Simulation summary

The reaction SiH(NMe2)3 → SiH(NMe2)2* + NMe2* (SiH(NMe2)3 = tris(dimethylamino)silane) at a full inhibitor layer of butanethiol (bound by BuSH → C4H9S* + ½ H2; 6.1 per nm²) on bare W(110) (1.48 nm² cell, gas at 10 Pa) was studied in transition-state theory on optB88-vdW//r2SCAN+rVV10 (remark: not checked against measurements; from a constrained structure, not a true saddle; the final products' energy is unknown; with estimated vibrations), where its log10 of the net rate per site in s⁻¹, ignoring competing reactions (150 °C) equals -115.0, its log10 of the net rate per site in s⁻¹, ignoring competing reactions (250 °C) equals -93.8 and its log10 of the net rate per site in s⁻¹, ignoring competing reactions (350 °C) equals -79.4.
Within transition-state theory on optB88-vdW//r2SCAN+rVV10, the reaction O-H* + HfCp(OMe)3 → O-Hf(OMe)3* + CpH (HfCp(OMe)3 = (cyclopentadienyl)trimethoxohafnium) at a full inhibitor layer of (dimethylamino)trimethylsilane (bound by SiMe3(NMe2) + H* → SiC3H9* + C2H7N; 2.5 per nm²) on OH-terminated amorphous HfO2 (6.7 OH nm⁻²) (1.19 nm² cell, gas at 10 Pa) (remark: not checked against measurements; one patch of a glass that a learned potential made; with estimated vibrations) is found to have a log10 of the rate constant of the reaction from the adsorbed state in s⁻¹ (250 °C) of -13.1.
The reaction O-H* + MoO2Cl2 → O-MoOCl2(OH)* on GaN(0001), with OH on three in four of the top Ga atoms and H2O on the rest (1.05 nm² cell) was studied in rev-vdW-DF2//r2SCAN+rVV10 (remark: not checked against measurements; other bonds change too; the polar slab has an unscreened field; the slab has a lower form), where its reaction energy (from the separated reactants to the adsorbed products) equals -0.68 eV.
The reaction O-H* + Ru(tmm)(CO)3 → O-Ru(CO)3(tmm·H)* (Ru(tmm)(CO)3 = tricarbonyl(trimethylenemethane)ruthenium) at a full inhibitor layer of phenylphosphonic acid (bound by PhPO3H2 + OH* → PC6H6O3* + H2O; 3.4 per nm²), less one molecule per cell, on amorphous SiO2 with 4.1 OH per nm² (1.45 nm² cell, gas at 10 Pa) was studied in transition-state theory on HSE06-D3(BJ)//r2SCAN+rVV10 (remark: not checked against measurements; one patch of a glass that a learned potential made; the slab has a lower form; with estimated vibrations), where its log10 of the rate constant of the reaction from the adsorbed state in s⁻¹ (250 °C) equals -3.4.
Within r2SCAN+rVV10, the reaction [C4H9O3P]H* + MoO2Cl2 → [C4H9O3P]MoO2Cl* + HCl at a full inhibitor layer of butylphosphonic acid (bound by BuPO3H2 + OH* → PC4H10O3* + H2O; 1.4 per nm²) on W native oxide, modeled as a-WO3 with 4.1 OH/nm² (1.46 nm² cell) (remark: one patch of a glass that a learned potential made) is found to have a reacting H-Cl distance at the transition state of 1.44 Å, a reacting Mo-O distance at the transition state of 2.36 Å, a reacting O-H distance at the transition state of 1.36 Å and a reacting Mo-Cl distance at the transition state of 2.67 Å.
The reaction Mo(CO)6 → Mo(CO)6* (between the inhibitors) at a full inhibitor layer of trimethylamine (bound by NMe3 → C3H8N* + ½ H2; 3.3 per nm²) on bare Mo(110) surface (1.54 nm² cell, gas at 10 Pa) was studied in transition-state theory on r2SCAN+rVV10 (remark: not checked against measurements; from a constrained structure, not a true saddle; the top may be a constrained point on the way into the layer; the top may be too high; with estimated vibrations), where its log10 of the net rate per site in s⁻¹, ignoring competing reactions (150 °C) equals 4.0, its log10 of the net rate per site in s⁻¹, ignoring competing reactions (250 °C) equals 3.0 and its log10 of the net rate per site in s⁻¹, ignoring competing reactions (350 °C) equals 2.0.
Within transition-state theory on optB88-vdW//r2SCAN+rVV10, the reaction Si(OH)(OtBu)3 → C12H27O4Si* + H* (by O-H scission; Si(OH)(OtBu)3 = tris(tert-butoxy)(hydroxy)silane) at a full inhibitor layer of butanethiol (bound by BuSH → C4H9S* + ½ H2; 5.7 per nm²) on bare Ru(0001) (1.57 nm² cell, gas at 10 Pa) (remark: not checked against measurements; a surface atom is drawn up, over an unknown barrier; from a constrained structure, not a true saddle; with estimated vibrations) is found to have a Arrhenius activation energy of the reaction from the adsorbed state (250 °C) of 6.89 eV, a log10 of the rate constant of the reaction from the adsorbed state in s⁻¹ (250 °C) of -52.8 and a log10 of the reaction probability per collision (250 °C) of -64.2.
Within transition-state theory on optB88-vdW//r2SCAN+rVV10, MoCl5 adsorbed on a full inhibitor layer of butyltrihydroxysilane (bound by Si(nBu)(OH)3 + NH2* → SiC4H11O3* + NH3; 3.4 per nm²) on amorphous Si3N4 surface with 4.3 NH2 nm⁻² and 4.3 NH nm⁻² (1.16 nm² cell) (remark: not checked against measurements; its electronic state is in doubt; one patch of a glass that a learned potential made; the slab has a lower form; with estimated vibrations) is found to have a log10 of the rate constant of molecular desorption in s⁻¹ (250 °C) of 10.0, a log10 of the rate constant of molecular desorption in s⁻¹ (400 °C) of 11.5 and a log10 of the rate constant of molecular desorption in s⁻¹ (550 °C) of 12.4.